DFT results

When an F atom (in F3Si; bonded to Si, and to Si of the surface) of reacted SiF4 (split into F3Si (on N and Si) and F (on Si)) on pristine (0001) facet of β-phase Si3N4 (areal coverage of 0.67 per square nanometer) is calculated with PBEsol ΔSCF on r2SCAN+rVV10 geometries (remark: not checked against measurements; the surface is metastable, as it has a lower form; other products may be lower), the core-level F 1s binding-energy shift (relative to F bonded to Si in gaseous SiF4) is 0.09 eV. We ran PBEsol ΔSCF on r2SCAN+rVV10 geometries on an F atom (bonded to Mo; F-Mo 1.83 Å; one of 2 alike) of intact adsorbed MoF6 on hydroxylated β-Ga2O3(010), with 5.8 terminal OH and 5.8 bridging OH per nm² (coverage 0.73 per nm²) (remark: not checked against measurements; at best metastable, as a reacted form is lower; a bond of the surface opens; less sure, as electrons probably drifted into a level that the hole pulls down) and found that its core-level F 1s binding-energy shift (relative to F bonded to Mo in gaseous MoF6) is -2.55 eV. When an F atom (bonded to Hf; one of 4 alike) of intact adsorbed HfF4 on amorphous SiO2 with 4.1 F atoms/nm² (areal coverage of 0.69 per square nanometer) is calculated with PBEsol ΔSCF on r2SCAN+rVV10 geometries (remark: not checked against measurements; one small patch, and a learned potential made the glass; the surface is metastable, as it has a lower form), the core-level F 1s binding-energy shift (relative to F bonded to Hf in gaseous HfF4) is -1.71 eV. We ran PBEsol ΔSCF on r2SCAN geometries on an O atom occupying a F lattice site neighboring a F interstitial in fluorite calcium fluoride (charge 0, atom: F with 1 O at 1.48 Å and 3 Ca at 2.46 to 2.47 Å, part of the defect) (remark: such values missed their lab check, which had only other elements; the ground state's spin is unsure; less sure, as charge may have moved towards the hole) and found that its core-level F 1s binding-energy shift (relative to the perfect crystal) is 2.29 eV. When an F atom (bonded to In of the surface; accepting 2 H bonds from O) of reacted HF (split into F (on In) and H (on O)) on (111) facet of In2O3 in the bixbyite structure, hydroxylated to 3.4 bridging OH per nm² (areal coverage of 0.56 per square nanometer) is calculated with PBEsol ΔSCF on r2SCAN+rVV10 geometries (remark: not checked against measurements; other products may be lower), the core-level F 1s binding-energy shift (relative to F bonded to H in gaseous HF) is -6.45 eV. We ran HSE06 ΔSCF on r2SCAN+rVV10 geometries on an F atom (in F5Mo; bonded to Mo, and to Y of the surface) of reacted MoF6 (split into F5Mo (on O and Y) and F (on Y)) on bare bixbyite Y2O3(111) (coverage 0.52 per nm²) (remark: not checked against measurements; other products may be lower; less sure, as electrons probably drifted into a level that the hole pulls down) and found that its core-level F 1s binding-energy shift (relative to F bonded to Mo in gaseous MoF6) is -2.76 eV. We ran HSE06 ΔSCF on r2SCAN geometries on a F atom occupying a Te lattice site neighboring a Cd-site vacancy in CdTe (cadmium telluride) (charge +1, atom: F with 2 Cd at 2.20 Å, part of the defect) (remark: such values missed their lab check, which had only other elements) and found that its core-level F 1s binding-energy shift (relative to F on Te's site at charge +1) is -0.10 eV. When an F atom (in F3S; bonded to S; one of 3 alike) of reacted SF4 (split into F3S (on Ir) and F (on Ir)) on uncovered (111) face of iridium (areal coverage of 0.98 per square nanometer) is calculated with r2SCAN ΔSCF on r2SCAN+rVV10 geometries (remark: not checked against measurements; other products may be lower), the core-level F 1s binding-energy shift (relative to F bonded to S in gaseous SF4, a mean over 4 such atoms, after adding the adsorbate-free surface's work function) is -4.23 eV, the initial-state part of the F 1s shift (relative to F bonded to S in gaseous SF4, a mean over 4 such atoms, after adding the adsorbate-free surface's work function) is -0.85 eV and the final-state (screening) part of the F 1s shift (relative to F bonded to S in gaseous SF4, a mean over 4 such atoms, after adding the adsorbate-free surface's work function) is -3.38 eV. We ran r2SCAN ΔSCF on r2SCAN+rVV10 geometries on an F atom (bonded to C; one of 2 alike) of intact adsorbed CHF3 on amorphous HfO2 with 6.7 F atoms/nm² (areal coverage of 0.84 per square nanometer) (remark: not checked against measurements; one small patch, and a learned potential made the glass; the surface is metastable, as it has a lower form) and found that its core-level F 1s binding-energy shift (relative to F bonded to C in gaseous CHF3) is -0.05 eV, its initial-state part of the F 1s shift (relative to F bonded to C in gaseous CHF3) is 1.14 eV and its final-state (screening) part of the F 1s shift (relative to F bonded to C in gaseous CHF3) is -1.19 eV. When an F atom (in F5W; bonded to W; accepting an H bond from N) of reacted WF6 (split into F5H2NW (with NH2 from the slab, on N) and F (on Al)) on AlN(10-10) with 1 ML of NH2 on Al and 1 ML of H on N (1 ML = one per top-layer atom of that element) (areal coverage of 1.08 per square nanometer) is calculated with r2SCAN ΔSCF on r2SCAN+rVV10 geometries (remark: not checked against measurements; other products may be lower), the core-level F 1s binding-energy shift (relative to F bonded to W in gaseous WF6) is -3.66 eV, the initial-state part of the F 1s shift (relative to F bonded to W in gaseous WF6) is -2.23 eV and the final-state (screening) part of the F 1s shift (relative to F bonded to W in gaseous WF6) is -1.43 eV. We ran r2SCAN ΔSCF on r2SCAN+rVV10 geometries on an F atom (bonded to C; one of 7 alike) of intact adsorbed octafluorocyclobutane on bare (101) surface of anatase TiO2 (areal coverage of 0.86 per square nanometer) (remark: not checked against measurements) and found that its core-level F 1s binding-energy shift (relative to F bonded to C in gaseous C4F8) is -0.51 eV, its initial-state part of the F 1s shift (relative to F bonded to C in gaseous C4F8) is 0.23 eV and its final-state (screening) part of the F 1s shift (relative to F bonded to C in gaseous C4F8) is -0.74 eV.